Computed values

- C$_{10}$H$_9$CuN$_3$O$_6$PV in P$\bar{1}$: r²SCAN+rVV10 hole mass along an axis tilted 22° from [110] 4.8 m_e, hole mass along an axis tilted 8° from [1$\bar{1}$0] 7.3 m_e
- Ag$_2$In$_2$SnS$_6$ (silver indium tin sulfide) in C2/m: r2SCAN meta-GGA hole eff. mass (2° from c) 0.46 m_e, hole effective mass along [010] 0.86 m_e, m$_h$* (2° from a*) 0.90 m_e
- CsLaBeSe$_3$ (cesium lanthanum beryllium selenide) in Cmcm: r²SCAN+rVV10 hole effective mass along a 0.50 m_e, hole effective mass along [010] 5.5 m_e, hole eff. mass (c direction) 12 m_e
- LaCm(PO$_4$)$_2$ in I$\bar{4}$m2: r2SCAN meta-GGA valence-band hole effective mass within the ab plane 24 m_e, hole eff. mass (c direction) 5.5 m_e
- BaMgSbH in P3m1: r²SCAN+rVV10 valence-band hole effective mass within the ab plane 0.51 m_e, hole eff. mass (c direction) 1.8 m_e
- CrVWO$_6$ (chromium vanadium tungsten oxide) in P$\bar{3}$1c: r²SCAN+U valence-band hole effective mass within the ab plane 4.8 m_e, hole eff. mass (c direction) 1.8 m_e
- ordered GeSe$_{0.75}$S$_{0.25}$ in P$\bar{1}$: r²SCAN+rVV10 hole effective mass at 4° from the normal to the ab plane 0.62 m_e, hole mass 36° off the a-axis 1.4 m_e, m$_h$* (40° from b*) 1.7 m_e
- Cu$_2$CoSiO$_5$ in C2/m: r²SCAN+U hole effective mass along [010] 2.3 m_e, hole mass 2° off the a-axis 3.1 m_e, hole effective mass at 2° from the normal to the ab plane 20 m_e
- Fr$_2$MnSe$_2$ (francium manganese selenide) in Ibam: r²SCAN+rVV10 hole eff. mass (c direction) 2.9 m_e, hole effective mass along a 8.7 m_e, hole effective mass along [010] 36 m_e
- TiVO3 in R-3: r²SCAN+U valence-band hole effective mass within the ab plane 5.0 m_e, hole eff. mass (c direction) 2.7 m_e
- RbCa2Br5 in Immm: r²SCAN+rVV10 hole effective mass along a 3.9 m_e, hole effective mass along [010] 9.1 m_e, hole eff. mass (c direction) 9.4 m_e
- La3MoO7 in Pmn21: r²SCAN+U hole effective mass along a 3.0 m_e, hole eff. mass (c direction) 5.8 m_e, hole effective mass along [010] 7.5 m_e
- InSbS in Cm: r²SCAN+rVV10 hole effective mass at 9° from the normal to the ab plane 0.24 m_e, hole effective mass along [010] 0.70 m_e, hole mass 9° off the a-axis 3.1 m_e
- RhP3O9 in Cc: r2SCAN meta-GGA m$_h$* (12° from a*) 2.2 m_e, hole effective mass along [010] 16 m_e, hole eff. mass (12° from c) 20 m_e
- Sm$_2$SeO$_6$ in P2$_1$/c: r2SCAN meta-GGA hole effective mass along [010] 2.1 m_e, hole eff. mass (8° from c) 12 m_e, m$_h$* (8° from a*) 39 m_e
- intermetallic Mg$_2$PbBi$_2$ in P$\bar{3}$m1: r²SCAN+rVV10 valence-band hole effective mass within the ab plane 0.26 m_e, hole eff. mass (c direction) 0.77 m_e
- NiGa$_2$Cl$_8$ (nickel gallium chloride) in C2/c: r²SCAN+U+rVV10 hole effective mass at 14° from the normal to the ab plane 6.9 m_e, hole effective mass along [010] 9.8 m_e, hole mass 14° off the a-axis 15 m_e
- YBi(AsO$_4$)$_2$ in I$\bar{4}$m2: r2SCAN meta-GGA valence-band hole effective mass within the ab plane 0.51 m_e, hole eff. mass (c direction) 8.9 m_e
- Mn2Si2O7 in C2/m: r²SCAN+U hole effective mass along [010] 3.3 m_e, hole mass 8° off the a-axis 4.1 m_e, hole effective mass at 8° from the normal to the ab plane 8.0 m_e
- SrPdF6 in R-3: r2SCAN meta-GGA valence-band hole effective mass within the ab plane 6.7 m_e, hole eff. mass (c direction) 6.2 m_e
- Cs5AlH8 in I-4: r²SCAN+rVV10 valence-band hole effective mass within the ab plane 12 m_e, hole eff. mass (c direction) 5.4 m_e
- Sr$_2$TaN$_3$ (strontium tantalum nitride) in C2/c: r2SCAN meta-GGA hole mass 39° off the a-axis 1.3 m_e, hole effective mass at 39° from the normal to the ab plane 3.9 m_e, hole effective mass along [010] 6.4 m_e
- K$_4$CaBr$_6$ (potassium calcium bromide) in R$\bar{3}$c: r²SCAN+rVV10 valence-band hole effective mass within the ab plane 5.6 m_e, hole eff. mass (c direction) 23 m_e
- VP4O12 in C2/c: r²SCAN+U hole eff. mass (c direction) 8.5 m_e, hole effective mass along [010] 22 m_e
- RbBe$_2$AsH$_2$ in Cmcm: r2SCAN meta-GGA hole effective mass along a 0.55 m_e, hole eff. mass (c direction) 1.7 m_e, hole effective mass along [010] 2.8 m_e
- Al$_4$SnS$_7$ (aluminum tin sulfide) in Pmn2$_1$: r2SCAN meta-GGA hole eff. mass (c direction) 1.6 m_e, hole effective mass along [010] 2.5 m_e, hole effective mass along a 12 m_e
- ordered Rb$_{0.5}$Li$_{0.5}$Cl in Cmcm: r²SCAN+rVV10 hole eff. mass (c direction) 0.62 m_e, hole effective mass along a 41 m_e
- RbSrMgBr$_5$ (rubidium strontium magnesium bromide) in C2/c: r²SCAN+rVV10 hole mass along an axis tilted 7° from [101] 8.1 m_e, hole effective mass along [010] 12 m_e, hole mass along an axis tilted 12° from [10$\bar{1}$] 17 m_e
- SrMg3SnN4 in I41/a: r2SCAN meta-GGA valence-band hole effective mass within the ab plane 2.0 m_e, hole eff. mass (c direction) 6.8 m_e
- Mg(BF$_4$)F in C2/c: r2SCAN meta-GGA m$_h$* (3° from a*) 24 m_e, hole eff. mass (3° from c) 40 m_e
- Pb$_3$Si$_2$B$_6$O$_{16}$ in P$\bar{1}$: r2SCAN meta-GGA hole mass 6° off the a-axis 2.0 m_e, m$_h$* (8° from b) 4.9 m_e, hole effective mass at 5° from the normal to the ab plane 15 m_e
- LiAgGaBr$_5$ (lithium silver gallium bromide) in C2/c: r²SCAN+rVV10 hole mass along an axis tilted 5° from [101] 1.3 m_e, hole effective mass along [010] 7.8 m_e, hole mass along an axis tilted 3° from [10$\bar{1}$] 16 m_e